Bi2SbTe3 (P-3m1), -2.4% biaxial strain in the (0001) plane / r2SCAN meta-GGA / strain energy Es 1.391 meV atom⁻¹ / mean in-plane normal stress in the tension-positive convention -0.044 GPa
thortveitite-type In2Si2O7, on the lattice of Y2Si2O7 / SCAN (remark: doubtful) / reciprocal of the direction-averaged inverse hole effective mass 4.289 m_0
NbSSe, sheet, +3% biaxial strain in its plane / DFT (PBEsol) / lowest optical phonon frequency at Γ (imaginary shown as negative) 147.4 cm⁻¹
MnSe (P63/mmc), +1% uniaxial strain along [0001], other dimensions held / DFT (PBEsol) / lowest optical phonon frequency at Γ (imaginary shown as negative) 96.21 cm⁻¹
Ag4CuAl5 (P-6m2), +3.38% shear strain between [11-20] and [0001] / PET-MAD-S 1.6 (machine-learned potential) / strain energy Es 1.723 meV atom⁻¹ / τ 1.022 GPa
MnPt6Si (P4/mmm, #123) / MACE-MPA-0 (machine-learned potential) (remark: not the ground state) / average volume per atom 15.0 Å^3/atom
ScTaO4 (P21, #4), +4.5% biaxial strain in the (100) plane / SevenNet-0 (machine-learned potential) / strain energy Es 44.88 meV atom⁻¹ / mean in-plane normal stress in the tension-positive convention 12.56 GPa
NbSiC2 (P3m1, #156), -2.4% biaxial strain in the (0001) plane, other dimensions held / DFT (PBEsol) / computed band gap 0.00 eV
TiCoCuAl (Pmmm, #47), on the lattice of TiCoPtAl / LAK / net magnetic moment μ 0.35 μB/atom
fcc Ir (Fm-3m), +0.75% biaxial strain in the (111) plane / DFT-LDA / density of states within about 0.2 eV of the Fermi energy 0.902 states/eV per atom / avg. Fermi velocity vF 8.020 10⁵ m/s / strain energy Es 4.074 meV atom⁻¹ / mean in-plane normal stress in the tension-positive convention 6.219 GPa
Mg2SSe (P-4m2), +2% biaxial strain in the (001) plane / HSE06 hybrid DFT / computed minimum direct band gap 3.821 eV
GaIn4P4As (R3m) / r2SCAN meta-GGA / average volume per atom 25.2 Å^3/atom
rutile SnO2, +2% biaxial strain in the (001) plane / PBE+D3 / computed band gap 0.25 eV [experimental value: unstrained SnO2 (rutile, P42/mnm): band gap 3.5 eV]
Zr2FeBiTe2 (P-4m2, #115) / DFT (PBEsol) / density of states within about 0.2 eV of the Fermi energy 0.826 states/eV per atom / spin polarisation of the electronic states near the Fermi level -17.25 % / maximum atom-resolved spin moment 2.432 μ_B
InBSb2 (Cm) / DFT (PBE) / ΔHf 0.53 eV per atom
ReMoO6 (P4/mmm, #123), +2.4% biaxial strain in the (001) plane / DFT (PBEsol) / density of states within about 0.2 eV of the Fermi energy 0.167 states/eV per atom / mean in-plane normal stress in the tension-positive convention 13.80 GPa